Calculated properties

Formula	Symmetry	System	Functional	Remark	Result
hafnium silicate	No. 141	Ag_Si defect	DFT-HSE06	-	zero-phonon line for electron capture in charge state -1 4.19 eV; reorganization energy for electron capture by the q = -1 defect 0.89 eV; average phonon energy for electron capture in charge state -1 86 meV; lower limit on the Huang–Rhys factor for electron capture by a center of charge -1 10.3; classical barrier for nonradiative electron capture in the -1 charge state 3.09 eV; peak photon energy emitted if electron capture by the -1 charge state is radiative 3.31 eV
alpha-quartz germanium dioxide	-	V_O-Y_Ge complex, spin-1/2 center with charge 0 and roughly C1 symmetry	r²SCAN on HSE06 geometries	this charge is never the stable one	combined contribution of all germanium atoms to the net spin magnetisation 0.52 electrons; combined contribution of all oxygen atoms to the net spin magnetisation 0.47 electrons; combined contribution of all yttrium atoms to the net spin magnetisation 0.00 electrons